{"formula": "Rb3CsTeHI", "sg": "Imm2", "xc": "PBEsol", "remark": "without LO-TO splitting", "highest optical phonon frequency at Γ [cm^-1]": 698}
{"formula": "Ti2Si3C5", "sg": "R3m", "xc": "PBEsol", "Debye temperature derived from elastic moduli [K]": 734.6}
{"formula": "InCu4Sc", "sg": "F-43m", "case": "+2.4% uniaxial strain along [001]", "xc": "HSE03", "density of states N(E) averaged over approximately EF ± 0.2 eV [states/eV per atom]": 0.085, "ΔE vs. the undeformed cell [meV/atom]": 3.193, "σ_uniaxial (tensile > 0) [GPa]": 2.958}
{"formula": "KCsSb2SSe3", "sg": "P1", "case": "-1.5% biaxial strain in the (001) plane", "xc": "SevenNet-0 (machine-learned potential)", "ΔE vs. the undeformed cell [meV/atom]": 0.830, "mean biaxial stress (tension positive) [GPa]": -0.231}